First-principles data

LAK on r²SCAN geometries predicts that an O atom (bonded to 2 In and 1 Zn; 3.18 Å from the defect) at an O vacancy (charge +2; the missing O was bonded to 3 In; nearest metals In at 2.3 Å, In at 2.5 Å, In at 3.2 Å, In at 3.6 Å and In at 3.7 Å) in amorphous indium zinc oxide with an atomic In:Zn ratio of 5:1 (remark: such values missed their lab check; a learned potential made the glass; includes a lasting rearrangement of the glass) has a quadrupole coupling C_Q of ¹⁷O of 3.20 MHz.